Calculated properties

RPBE gives vanadium metal in Im-3m, No. 229 a B<sub>0</sub> of 173 GPa. As measured, it has a bulk modulus of 160 GPa (298 K).
PBE+D3 gives FeB-type YNi an E<sub>f</sub> of -0.43 eV per atom.
RPBE gives rhombohedral caesium germanium bromide in R3m, No. 160 (remark: it relaxed far from the starting structure) a cell volume per atom of 50.2 Å³/atom.
B3LYP gives eta-AuSn<sub>4</sub> in Ccce, No. 68 an E<sub>f</sub> of 0.13 eV per atom. Measurements on AuSn4 (η, Aea2) find a formation enthalpy of -38.7 kJ/mol (273 K).